Ga5PtRu4 [P4/mmm] / PBEsol+DMFT / theoretical energy band gap 0.0 eV